* an extra O atom in amorphous Ti42Si8N50, in one cell, at the most stable site, with nearby atoms Si 1.64, Ti 2.10, Ti 2.21 Å away, without zero-point energy: RPBE on rescaled r²SCAN geometries (remark: not checked against measurements; a most stable site has a host atom moved to another place, and a lower one may have been missed; a learned potential made the glass) dissolution energy per atom from gaseous triplet O2 at the most stable site -4.50 eV
* additional F atom in a-Ru70Ta30, in one cell, at the most stable site, with nearby atoms Ta 2.22, Ta 2.28, Ta 2.29, Ta 2.29, Ru 2.41 Å away, without zero-point energy: PBEsol on rescaled r²SCAN geometries (remark: not checked against measurements; a most stable site has a host atom moved to another place, and a lower one may have been missed; a learned potential made the glass) energy of solution per solute atom at the most favorable site with respect to gas-phase F2 -1.90 eV
* additional He atom in a-W2N, in one cell, at the most stable site, with nearby atoms N 2.17, N 2.31, N 2.31, N 2.42, W 2.69, W 2.87, W 2.93, W 2.96, W 3.02, W 3.05, W 3.06, W 3.11 Å away, without zero-point energy: RPBE on rescaled r²SCAN geometries (remark: not checked against measurements; a learned potential made the glass) E_sol at the most favorable site per atom, from gaseous He 1.03 eV
* additional H atom in a-Ta75Si25, single-cell value, strongest binding site, Ta neighbor distances 1.99/2.02/2.07/2.11 Å, w/o ZPE: DFT-r2SCAN (remark: this method missed its lab check on diffusion barriers; a learned potential made the glass) energy of solution per solute atom at the most favorable site with respect to gas-phase H2 -0.51 eV
* an extra Br atom in amorphous Ru50Ta50, in one cell, at the most stable site, with nearby atoms Ru 2.43, Ru 2.49, Ta 2.50, Ru 2.63, Ta 2.65, Ta 2.72, Ta 3.20 Å away, without zero-point energy: PBEsol on rescaled r²SCAN geometries (remark: not checked against measurements; a most stable site has a host atom moved to another place, and a lower one may have been missed; a learned potential made the glass) energy of solution per solute atom at the most favorable site with respect to gas-phase Br2 1.32 eV
* additional O atom in a-Ti42C17N41, mean of the supercells, without zero-point correction: RPBE on rescaled r²SCAN geometries (remark: not checked against measurements; a most stable site has a host atom moved to another place, and a lower one may have been missed; a cell of the glass isn't fully settled; a learned potential made the glass) dissolution energy per atom from gaseous triplet O2 at the most stable site -3.36 eV
* additional Cl atom in a-Ta4N5, mean of the supercells, without zero-point correction: RPBE on rescaled r²SCAN geometries (remark: not checked against measurements; a most stable site has a host atom moved to another place, and a lower one may have been missed; a cell of the glass isn't fully settled; a learned potential made the glass) energy of solution per solute atom at the most favorable site with respect to gas-phase Cl2 -0.52 eV
* an extra C atom in amorphous Ta50Si20N30, in one cell, at the most stable site, with nearby atoms Ta 2.16, Ta 2.19, Ta 2.21, Ta 2.21, Ta 2.26, Ta 2.76 Å away, without zero-point energy: PBEsol on rescaled r²SCAN geometries (remark: not checked against measurements; a cell of the glass isn't fully settled; a most stable site has a host atom moved to another place, and a lower one may have been missed; a learned potential made the glass) solution energy at the most stable site per atom, relative to diamond -0.38 eV
* additional Cl atom in a-Ru72B28, mean of the supercells, without zero-point correction: DFT-r2SCAN (remark: not checked against measurements; a most stable site has a host atom moved to another place, and a lower one may have been missed; a site's energy may be too low, if the glass itself settled; a cell of the glass isn't fully settled; a learned potential made the glass) energy of solution per solute atom at the most favorable site with respect to gas-phase Cl2 1.89 eV